harmonic transition-state theory on r2SCAN+rVV10//rev-vdW-DF2 predicts that Si₃H₈* ⟶ SiH₃SiHSiH₃* + H* at the Ni-terminated (100) facet of δ-phase Ni₂Si (lattice constants b < a < c) (remark: the same calculation in rev-vdW-DF2 missed its lab check on barriers; the barrier may be too low, as DFT didn't follow the whole path; it probably has a faster way to split) has a log10 of the reaction probability per collision from the gas (300 °C) of 0.0.

ωB97M-V//r2SCAN+rVV10 gives the reaction O-[C5H13O2Si]* + Hf(MeCp)2Me(OMe) → O-Hf(MeCp)2(OMe)* + [C5H13O2Si]Me* (Hf(MeCp)2Me(OMe) = methoxo(methyl)bis(methylcyclopentadienyl)hafnium) at a full inhibitor layer of trimethoxy(propyl)silane (bound by Si(nPr)(OMe)3 + H* → SiC5H13O2* + CH4O; 2.5 per nm²), less one molecule per cell, on amorphous HfO₂ with 6.7 OH/nm² (1.19 nm² cell) (remark: not checked against measurements; a spectator ligand has slipped on or left its metal; an unconfirmed saddle; one patch of a glass that a learned potential made) a transition-state energy (relative to the separated reactants) of 0.82 eV and an activation barrier (from the adsorbed state) of 2.09 eV.